First-principles data

- amorphous InGaZnO4 (cooled at 3 K/ps), O atom (bonded to 1 In and 3 Zn; 3.22 Å from the defect) at interstitial H (charge -1; as H on metal; nearest metals Zn at 1.8 Å, In at 2.0 Å, Zn at 2.1 Å, Ga at 3.1 Å and Ga at 3.4 Å): LAK on r2SCAN geometries (remark: such values missed their lab check; a learned potential made the glass; usually not the lowest form at this charge; includes a lasting rearrangement of the glass) quadrupole coupling C_Q of ¹⁷O -0.94 MHz